Calculated properties

1. amorphous-phase InGaZnO<sub>4</sub>, In atom (neighbours O at 2.16, 2.18, 2.23 and 2.24 Å; H at 1.85 Å; nearest metal Ga at 3.16 Å; 1.85 Å from the defect) at interstitial H (charge -1; as H on metal; nearest metals In at 1.8 Å, In at 1.9 Å, Ga at 3.1 Å, Ga at 3.2 Å and Zn at 3.4 Å): r²SCAN (remark: not checked against measurements; a learned potential made the glass; usually not the lowest form at this charge; includes a lasting rearrangement of the glass; without the cell's charged background, about 0.2 eV higher per unit of positive charge; with the core hole its sign may differ) initial-state ΔBE(In 1s) vs. the In mean in the defect-free film 0.36 eV, ΔE<sub>B</sub>(In 1s, initial state) with respect to the same site in the defect-free cell 0.45 eV